According to DFT (PBE), ordered Hf$_{0.5}$Zr$_{0.5}$S$_{2}$ in #115 has a wavenumber of the lowest-lying optical phonon at the Brillouin zone centre (negative if imaginary) of -69.66 cm^-1. At the PET-MAD-S 1.6 (machine-learned potential) level, K3Li3PAs in R3m shows a wavenumber of the lowest-lying optical phonon at the Brillouin zone centre (negative if imaginary) of 60.22 cm^-1. According to PET-MAD-S 1.6 (machine-learned potential), hcp Ru in P63/mmc has a wavenumber of the lowest-lying optical phonon at the Brillouin zone centre (negative if imaginary) of 187.6 cm^-1. According to DFT (PBEsol), hexagonal hafnium diboride (-3% [0001] uniaxial strain) has a wavenumber of the lowest-lying optical phonon at the Brillouin zone centre (negative if imaginary) of 472.8 cm^-1. According to GFN1-xTB (tight binding), ordered Ge$_{0.625}$Si$_{0.375}$ in #156 (P = 2 GPa) has a wavenumber of the lowest-lying optical phonon at the Brillouin zone centre (negative if imaginary) of 43.45 cm^-1. At the PET-MAD-S 1.6 (machine-learned potential) level, CHf$_{2}$Sn MAX phase in #194 shows a wavenumber of the lowest-lying optical phonon at the Brillouin zone centre (negative if imaginary) of 53.49 cm^-1. According to SevenNet-l3i5 (machine-learned potential), GeHfO$_{4}$ in #65 (-0.8% [001] uniaxial strain) has a wavenumber of the lowest-lying optical phonon at the Brillouin zone centre (negative if imaginary) of 137.8 cm^-1. At the PBE+D3(BJ) level, CsKO in #216 shows a wavenumber of the lowest-lying optical phonon at the Brillouin zone centre (negative if imaginary) of 129.1 cm^-1. According to SevenNet-l3i5 (machine-learned potential), NbO$_{6}$Pb$_{2}$Zr in #123 has a wavenumber of the lowest-lying optical phonon at the Brillouin zone centre (negative if imaginary) of -116.8 cm^-1. At the DFT (PBE) level, ordered Cd$_{0.5}$Zn$_{0.5}$Te in #156 shows a wavenumber of the lowest-lying optical phonon at the Brillouin zone centre (negative if imaginary) of 32.98 cm^-1. At the DFT (PBEsol) level, δ-CuTi (+3.6% [100] uniaxial strain) shows a wavenumber of the lowest-lying optical phonon at the Brillouin zone centre (negative if imaginary) of 202.2 cm^-1. According to PET-MAD-S 1.6 (machine-learned potential), CdHg3Se4 in P-43m (-1% biaxial strain in the (001) plane) has a wavenumber of the lowest-lying optical phonon at the Brillouin zone centre (negative if imaginary) of 11.37 cm^-1. At the PET-OMat-S (machine-learned potential) level, AgTl in #123 (remark: doubtful: it relaxed to a cell whose proportions differ from the given one's by over 8%) shows a wavenumber of the lowest-lying optical phonon at the Brillouin zone centre (negative if imaginary) of 60.32 cm^-1. According to MACE-MPA-0 (machine-learned potential), RbK2Mn2F7 in I4/mmm (+1% biaxial strain in the (001) plane) (remark: not the ground state) has a wavenumber of the lowest-lying optical phonon at the Brillouin zone centre (negative if imaginary) of 58.65 cm^-1. At the MACE-MPA-0 (machine-learned potential) level, TiCoAl2 in Fm-3m shows a wavenumber of the lowest-lying optical phonon at the Brillouin zone centre (negative if imaginary) of 89.01 cm^-1. According to r2SCAN meta-GGA, MoSi2-type CuHf$_{2}$ in #139 (under biaxial strain of -0.8% in the (001) plane) has a wavenumber of the lowest-lying optical phonon at the Brillouin zone centre (negative if imaginary) of 126.0 cm^-1. At the DFT (PBEsol) level, Ba2AlNbO6 in Fm-3m shows a wavenumber of the lowest-lying optical phonon at the Brillouin zone centre (negative if imaginary) of 134.7 cm^-1, a mean electronic dielectric constant ε$_{∞}$ of 4.944, a static refractive index n(0) averaged over directions of 2.223 and a birefringence Δn (n$_{e}$ − n$_{o}$) of 0.000. According to AM05, CTiO4 in F-43m has a wavenumber of the lowest-lying optical phonon at the Brillouin zone centre (negative if imaginary) of -78.72 cm^-1. According to DFT (PBE), titanium(IV) oxide in #20 (remark: doubtful) has a wavenumber of the lowest-lying optical phonon at the Brillouin zone centre (negative if imaginary) of 10.45 cm^-1. According to PET-OMAD-S (machine-learned potential), CdSSeZn in #156 has a wavenumber of the lowest-lying optical phonon at the Brillouin zone centre (negative if imaginary) of 27.76 cm^-1. At the MACE-MPA-0 (machine-learned potential) level, HfVO4 in P21/c shows a wavenumber of the lowest-lying optical phonon at the Brillouin zone centre (negative if imaginary) of -44.29 cm^-1. At the GFN1-xTB (tight binding) level, B$_{2}$NP in #187 (remark: doubtful: it relaxed to a cell whose proportions differ from the given one's by over 8%) shows a wavenumber of the lowest-lying optical phonon at the Brillouin zone centre (negative if imaginary) of -472.3 cm^-1. At the PET-OMat-S (machine-learned potential) level, Fe$_{2}$MnNi$_{5}$Pd$_{4}$ in #47 shows a wavenumber of the lowest-lying optical phonon at the Brillouin zone centre (negative if imaginary) of 85.63 cm^-1. According to DFT (PBEsol), ordered AlP$_{0.5}$As$_{0.5}$ in #115 (+2% [110] uniaxial strain) has a wavenumber of the lowest-lying optical phonon at the Brillouin zone centre (negative if imaginary) of 84.43 cm^-1. At the MACE-MPA-0 (machine-learned potential) level, IrLaSi$_{3}$ in #107 (under biaxial strain of -2.25% in the (110) plane) shows a wavenumber of the lowest-lying optical phonon at the Brillouin zone centre (negative if imaginary) of 100.6 cm^-1. At the MACE-MPA-0 (machine-learned potential) level, ordered Ge$_{0.75}$Si$_{0.25}$ in #12 (+2% [001] uniaxial strain) shows a wavenumber of the lowest-lying optical phonon at the Brillouin zone centre (negative if imaginary) of 74.54 cm^-1. According to PET-OMAD-S (machine-learned potential), CuPt-ordered InP$_{0.5}$As$_{0.5}$ in #160 (+0.5% [0001] uniaxial strain) has a wavenumber of the lowest-lying optical phonon at the Brillouin zone centre (negative if imaginary) of 47.84 cm^-1. At the DFT (PBEsol) level, Al$_{2}$Ru in #139 (under biaxial strain of +0.5% in the (001) plane) shows a wavenumber of the lowest-lying optical phonon at the Brillouin zone centre (negative if imaginary) of 250.6 cm^-1. At the WC level, macedonite (lead titanium oxide) (under biaxial strain of +0.75% in the (100) plane) shows a wavenumber of the lowest-lying optical phonon at the Brillouin zone centre (negative if imaginary) of 71.63 cm^-1. According to DFT (PBE), AlV$_{2}$ in #136 has a wavenumber of the lowest-lying optical phonon at the Brillouin zone centre (negative if imaginary) of 83.30 cm^-1. According to MACE-MPA-0 (machine-learned potential), Al$_{2}$Ga$_{3}$InN$_{3}$P$_{3}$ in #157 has a wavenumber of the lowest-lying optical phonon at the Brillouin zone centre (negative if imaginary) of 90.90 cm^-1. At the PET-MAD-S 1.6 (machine-learned potential) level, ordered Sn$_{0.5}$Ge$_{0.25}$Si$_{0.25}$ in #160 shows a wavenumber of the lowest-lying optical phonon at the Brillouin zone centre (negative if imaginary) of 47.10 cm^-1.